First-principles data

At the DFT-PBEsol level, In2SiSTe2 (Fmm2, no. 42) shows a density of states within about 0.4 eV of the Fermi energy of 0.431 states/eV per atom.
At the DFT-HSE06 level, a neutral Te vacancy (site 3 of 3) in Pb2Cd6Se5Te3 (P1) (32-atom cell, from the pure elements) shows a formation energy E_f of 2.46 eV.
According to DFT-PBEsol, Au3Ag2CuIn2 (Cm, no. 8) has a min. internuclear distance of 2.694 Å.
At the DFT-HSE06 level, Ti-site Pb (site 2 of 2) in Ti4MnSe8 (R-3m, no. 166) (1 of 16 replaced) shows a highest spin moment of any atom of 4.587 Bohr magnetons.
At the PBEsol+DMFT level, Ba2FeSe (P21/m) shows a long-time d-shell moment in the paramagnet (maximum over sites) of 2.516 Bohr magnetons and a maximum short-time (τ = 0) d-shell moment of 2.668 Bohr magnetons.
At the rev-vdW-DF2 level, the (11-20) surface of Ca2Au2PSb (P3m1) (4.4 Å film) shows an E_vac − E_CBM of 3.14 eV.
At the DFT-PBEsol level, Al-site Pb (site 1 of 3) in Sr2MgAu3Al4 (C222, no. 21) (1 of 12 replaced) shows a substitution energy of 0.88 eV.
At the r²SCAN+rVV10 level, Al substituting for Hf in 1T-HfTe2 (P-3m1) (1 in 9) shows a cell length a of 3.971 Å, a cell parameter along the c axis of 6.714 Å, an average distance from the dopant site to its 6 nearest neighbors of 2.818 Å and a ΔV_atom/V_atom of -0.810 %.
According to DFT-PBEsol, a neutral C interstitial defect in LaZnSi (P63/mmc, no. 194) (36-atom cell, μ_i = μ_i(pure element)) has a formation energy E_f of 1.21 eV.
According to DFT-PBEsol, Ge substituting for Al (site 2 of 7) in Ni4Cu3Al7 (Amm2) (7.14% Ge) has a density of states within about 0.4 eV of the Fermi energy of 0.288 states/eV per atom.
According to PBEsol+DMFT, Zr5VRu4 (P4/mmm, no. 123) (remark: not the ground state) has a long-time d-shell moment in the paramagnet (maximum over sites) of 1.826 Bohr magnetons and a maximum short-time (τ = 0) d-shell moment of 2.499 Bohr magnetons.
At the DFT-PBEsol level, Ga5P4Sb (Cm, no. 8) (remark: doubtful: two programs disagree under PBEsol) shows a hole effective mass (harmonic mean over directions) of 0.173 m₀.